DFT results

PBEsol gives a Si atom occupying a vanadium lattice site (Si_{V}) (12-fold site) in V5Se4 in I4/m (1 out of 15) a substitution energy of 1.58 eV.
LDA gives TiW2NbO8 (010) in Cmm2 (film thickness 3.4 Å) a calculated band gap of 0.00 eV.
MS0 predicts that Si substituting for Ga in CsGaSe2 in C2/c (1 in 8) (remark: doubtful: it includes the strain energy of another functional's geometry) has a substitution energy of 2.11 eV.
PBEsol predicts that RbMgAgTe2 (100) in I-4m2 (film thickness 9.0 Å) has an ionization energy of 4.25 eV.
HISS gives NbMnIrAl (110) in F-43m (film thickness 4.3 Å) a magnetic moment of 0.60 μB per atom.
PBEsol predicts that the (110) surface of Sc5Co4Cu in P4/mmm (4.3 Å film) has a density of states within about 0.2 eV of the Fermi level of 1.067 states/eV per atom.
HSEsol predicts that the (100) surface of SrPtGa3 in Cmcm (12.6 Å film) (remark: doubtful) has a density of states within about 0.2 eV of the Fermi level of 0.313 states/eV per atom.
HSE06 predicts that a neutral Ag self-interstitial (Ag_{i}) in NaAgO in Cmme (calculated in a cell of 24 atoms) has a calculated widest gap near the Fermi level of 1.484 eV and a calculated gap between filled and empty levels of 0.000 eV.
r2SCAN gives RuPtNi3Al5 (110) in P4mm (film thickness 8.4 Å) a surface energy of 1.72 J/m².
HSE06+D3 gives a sheet of Sn2SSe3 in Pmn21 (1 layer) a mean distance to the nearest neighbour of 2.636 Å, a height between the outermost atoms of 3.164 Å, a lattice constant a of 3.771 Å and a lattice constant b of 6.522 Å.
r2SCAN predicts that TiTa2Nb6 (001) in C2/m (film thickness 10.0 Å) has a density of states within about 0.2 eV of the Fermi level of 1.390 states/eV per atom.
r2SCAN predicts that a (110) surface slab of TiCo2Si (~8 Å thick, outermost Co replaced by Ni) (remark: doubtful) has a largest spin moment on one atom of 1.187 μB.
rVV10 predicts that an As atom occupying a S lattice site (As_{S}) (site 3 of 4) in NbWS2Se2 in Cm (1 out of 8) (remark: doubtful: it relaxed to a cell whose proportions differ from the given one's by over 8%) has a density of states within about 0.4 eV of the Fermi level of 0.520 states/eV per atom.
PBE0@PBE gives an isolated sheet of Hf4ZrSe10 in C2/m (1L) an electron affinity of 4.30 eV.
HSEsol gives Ga substituting for Ge (site 3 of 3) in K2Cu3Ge5O14 in P-1 (1 in 5) (remark: doubtful) a calculated widest gap near the Fermi level of 1.627 eV.
PBEsol gives Cd substituting for Al in TaIrCoAl in R3m (1 in 8) a substitution energy of 1.88 eV.